Calculated properties

Within DFT-r2SCAN, the (110) surface of Y2TeSe (P4mm) (11.6 Å film) is found to have a density of states N(E) averaged over approximately EF ± 0.2 eV of 0.551 states/eV per atom.
A (0 0 1) slab of YNbSi (P4/nmm) (15.4 Å slab) was studied in DFT-PBEsol, where its density of states N(E) averaged over approximately EF ± 0.2 eV equals 0.832 states/eV per atom.